Calculated properties

Formula & Symmetry & System & Method & Calculated band gap [eV] & measured \\
\hline
Ga2STe2 & Imm2 & - & DFT-HSE06 & 2.41 & - \\
Rb$_2$ZnGeSe$_4$ & I$\bar{4}$2m, tetragonal & -3% (100) biaxial strain, out-of-plane dimension fixed & DD-RSH-CAM & 3.26 & - \\
ordered Zr$_{0.5}$Ti$_{0.5}$SiO$_4$ & C222, orthorhombic & - & r2SCANh & 3.60 & - \\
Sc$_3$Al$_2$AgSe$_8$ & R3m, rhombohedral & - & r2SCAN+D3(BJ)-ATM+SOC & 0.60 & - \\
Hf₂Sn₂Te₅S₃ & #1 & - & HSE12s & 0.22 & - \\
Cs4SSe & R-3m & - & ωB97X & 6.56 & - \\
InAl$_5$As$_4$P$_2$ & P3m1, trigonal & - & SOGGA11-X & 3.93 & - \\
BeAgAuGeO$_4$ & I$\bar{4}$, tetragonal & - & DFT (LDA) & 0.00 & - \\
ordered In$_{0.8}$Ga$_{0.2}$P & I$\bar{4}$, tetragonal & -4.5% [100] uniaxial strain & DFT-PBEsol & 0.62 & unstrained In0.8Ga0.2P (alloy, F-43m): band gap = 1.54 eV (single crystal, 300 K, direct, absorption) \\
Ga$_2$BP$_3$ & Cmc2$_1$, orthorhombic & +1.5% [010] uniaxial strain & MS0 & 1.55 & - \\
orthorhombic tin(II) sulfide & Pnma, orthorhombic & - & DFT (LDA) & 0.59 & band gap = 1.08 eV (orthorhombic) \\
ordered BaS$_{0.75}$Te$_{0.25}$ & Pmmm, orthorhombic & - & mBJ & 2.74 & - \\